Simulation summary

PET-OMat-S (machine-learned potential) predicts that tetragonal Nb4CoNi3Ge4 (space group I-42m) has a Hill-averaged shear modulus G_H of 85.69 GPa, an E_Hill of 222.6 GPa, an elastic modulus C11 of 349.9 GPa, an elastic modulus C12 of 55.68 GPa, an elastic modulus C13 of 139.3 GPa and an elastic modulus C33 of 293.3 GPa.